DFT results

Compound & Space group & System & Method & Remark & Result \\
\hline
one additional He atom incorporated in an amorphous TaN matrix & - & in one cell, at the highest saddle of the easiest endless path, with nearby atoms Ta 1.81, Ta 2.00, N 2.08 Å away & DFT-r2SCAN & a learned potential made the glass & Bader effective charge of He -0.11 e; rough estimate of the partial volume of helium 7.8 Å^3; largest shift in a host atom's position (one nitrogen atom) 1.01 Å \\
Mo3Al & Pm-3n & freestanding NW (wire axis ∥ [111], D = 0.42 nm), 8 atoms per unit cell, composition Al2Mo6, T = 300 K, transport along the wire axis & RPBE on rescaled r2SCAN geometries & not checked against measurements; partly reconstructed from the ideal cut; gapped, so only thermal carriers conduct and the value is very unsure & ballistic Landauer conductance 0.253 G₀; G_ballistic/A 0.136 ×10¹⁵ S/m²; ratio of ballistic conductance per cross-sectional area to that of the bulk 0.271; conductivity relative to bulk at the same constant relaxation time 0.121; ratio of majority-spin to total ballistic conductance 25 % \\